Simulation summary

According to DFT-PBEsol, a neutral vacancy on the Bi sublattice in Bi2O6Sr (P-31m) (27 atoms per supercell) has a net spin moment of the cell of 3 μB and a largest spin moment on one atom of 0.438 μB.

At the DFT-r2SCAN level, AsAu2KO4 (I-42m) shows a theoretical band gap of 0.00 eV.

At the DFT-PBEsol level, the (100) Br2Cl4Rb2Ti surface (I4/mmm) (slab thickness = 10.7 Å) shows a surface energy of 0.09 J/m².

According to r2SCAN+D3(BJ), the (001) F6SnSr surface (Fm-3m) (slab thickness = 4.4 Å) has a surface energy of 0.37 J/m².

According to DFT-PBEsol, Bi substituting for Sb in Au7AgIn2Sb2 (I4/mmm) (1 in 4) has a lattice constant a of 3.990 Å, a lattice constant c of 33.03 Å, a mean distance from the doped site to its 5 nearest neighbours of 2.827 Å and a change in volume per atom of 0.915 %.

At the rVV10 level, a free-standing 2D crystal of ordered MoS1.5Te0.5 (Pmc21) (N = 2 layers) (remark: doubtful) shows an electron affinity of 5.65 eV.

According to DFT-r2SCAN, a Pt dopant on an Al site in chalcopyrite AlCuTe2 (1-in-10 replacement) (remark: doubtful) has a substitution energy of 1.88 eV.

According to HSE06+BSE, a free-standing 2D crystal of Br6NaTa (C2/m) (layer number N = 1) has a binding energy of the lowest direct exciton of 2.459 eV and an energy of the lowest bright exciton of 1.625 eV.